compound  space group  case  method  remark  result
tetragonal WSi2  -  -  LDA  -  density of states within about 0.4 eV of the Fermi energy 0.139 states/eV per atom
LiCuClBr  P3m1  (11-20) surface, 9.7 Å film  GGA-PBEsol  -  average nearest-neighbor distance 2.304 Å; vertical distance between the film's topmost and bottommost nuclei 8.120 Å; minimum interatomic distance 2.226 Å
Ti2ReB2  P4/mbm  neutral B interstitial, 30-atom cell, from the pure elements  r²SCAN  doubtful: it includes the strain energy of another functional's geometry  defect formation enthalpy ΔHf 2.70 eV
Y-Lu-Zn compound YLuZn17  R3m, No. 160  -  AM05  -  density of states within about 0.4 eV of the Fermi energy 0.221 states/eV per atom; ΔH_mix relative to Y2Zn17 (R-3m) and Lu2Zn17 (R-3m) 0.392 meV per atom
silver chloride AgCl  -  thin (001)-oriented layer, about 11 Å thick, with K for the outermost Ag  GGA-PBEsol  -  shortest interatomic distance between a substituted site and the remainder of the film 2.731 Å
gallium aluminum oxide GaAlO3  R-3, No. 148  (10-11) surface plane, 8.1 Å film  PBE+D3(BJ)  -  surface energy per unit area 2.10 J/m2
titanium niobium silicide TiNbSi4  Amm2, No. 38  (010) surface plane, 5.3 Å film  r²SCAN  -  density of states within about 0.2 eV of the Fermi energy 0.603 states/eV per atom
HfZrSe2Te2  P3m1, No. 156  substitutional lanthanum impurity at the hafnium site (La_Hf), 1 in 4  PBE+D3(BJ)  doubtful: the average over energy may be far from the value at the Fermi level itself, and can even change the other way  density of states within about 0.4 eV of the Fermi energy 0.256 states/eV per atom
Sb4S3SeTe2  Pm, No. 6  -  r2SCAN+D4  doubtful: it includes the strain energy of another functional's geometry  ΔEf -0.20 eV/atom
iron cobalt boride FeCoB  Fmmm, No. 69  (110) surface plane, 5.3 Å film  GGA-PBE  -  vacuum work function 4.10 eV
indium aluminum phosphide InAlP2  Pmn2_1, No. 31  (100) surface plane, 6.0 Å film  HSE  -  ionization energy 5.96 eV
NiAs-type AlAs  -  neutral missing aluminum atom (V_Al), 72-atom cell, As-rich  revPBE+D3(BJ)  doubtful: it includes the strain energy of another functional's geometry  defect formation enthalpy ΔHf 1.49 eV